Within HSE06+BSE, Ba2F2ClBr [P4mm] is found to have a 589 nm refractive index with excitonic contributions included of 1.884.

Within DFT-HSE06, Ag2HgGeS3Te [Cm] is found to have a calculated energy band gap of 0.9 eV.

2H-BaNiO3 [P63/mmc] (-3% uniaxial strain along [0001], other dimensions held) was studied in DFT-r2SCAN, where its calculated energy band gap equals 1.7 eV.

Within DFT-HSE06, Al3In2N4As [R3m] is found to have a calculated energy band gap of 0.0 eV.

GeSc2STe3 [R3m] (biaxially strained by -1% in the (0001) plane) was studied in r2SCAN+rVV10, where its softest optical mode frequency at q = 0 (negative if unstable) equals 35.67 1/cm.

Ag2HgGeSe2Te2 [Fmm2] was studied in PET-MAD-S 1.6 (machine-learned potential), where its softest optical mode frequency at q = 0 (negative if unstable) equals 18.94 1/cm.

ScO2 [P-1] (+2% uniaxial strain along [001]) was studied in HSE03, where its volume per atom equals 11 Å³ per atom.

Within DFT-PBEsol, PtBaF [R-3m] is found to have a hole eff. mass (directional harmonic avg.) of 3.658 m_e, a G_H of 29.06 GPa, a polycrystalline Young's modulus (Hill) of 77.64 GPa, an elastic stiffness constant C11 of 146.8 GPa and an elastic stiffness constant C12 of 88.22 GPa.